Compound	System	Method	Remark	Result
amorphous SiO2 with 4.1×10¹⁴ OH/cm²	reaction [C4H9O3P]H* + RuO4 → [C4H9O3P]ORuO2(OH)* at a full inhibitor layer of butylphosphonic acid (bound by BuPO3H2 + OH* → PC4H10O3* + H2O; 3.4 per nm²), less one molecule per cell,, simulation cell cross-section 1.45 nm²	r²SCAN+rVV10	not checked against measurements; one patch of a glass that a learned potential made; the slab has a lower form	transition-state energy relative to the separated reactants 0.55 eV; E_a from the adsorbed state 1.20 eV; reaction energy before product desorption, relative to the separated reactants -1.31 eV
amorphous Si3N4 surface with 4.3 NH2 nm⁻² and 4.3 NH nm⁻²	reaction [C4H7O2]* + HfCp(NMe2)3 → NMe2* + [C4H7O2]Hf(C5H5)(NMe2)2 (HfCp(NMe2)3 = (cyclopentadienyl)tris(dimethylamido)hafnium) at a full inhibitor layer of butanoic acid (bound by nPrCOOH + NH2* → C4H7O2* + NH3; 4.3 per nm²), simulation cell cross-section 1.16 nm²	rev-vdW-DF2//r²SCAN+rVV10	not checked against measurements; from a constrained structure, not a true saddle; its edge-sharing tetrahedra may be unusually reactive; one patch of a glass that a learned potential made; the slab has a lower form	transition-state energy relative to the separated reactants 6.11 eV; E_a from the adsorbed state 6.88 eV